Calculated properties

## Ba₃P₂Se₈ in P3̄m1, No. 164
r²SCAN+rVV10 results
electron effective mass m*: 0.36 m0